DFT-HSE06 predicts that Hf2CrIn in P4/mmm has a lowest Γ-point phonon frequency excluding acoustic modes (imaginary reported as negative) of 77.42 cm⁻¹.
r2SCAN+D3(BJ)+SOC gives LiAlSiSe4 in I-4 an E_form of -0.92 eV/atom.
MN15-L predicts that LiBC in P-6m2 has a density of electronic states g(E) within roughly 0.2 eV on either side of the Fermi level of 0.038 states/eV per atom.
rev-vdW-DF2 predicts that Bi2Se2ICl in Cm (remark: doubtful: it includes the strain energy of another functional's geometry) has an E_form of -0.65 eV/atom.